Calculated properties

formula; space group; system; functional; theoretical E_g^dir [eV]
Ba3SiS; P3m1, No. 156; pressure: 2 GPa; PBE; 0.533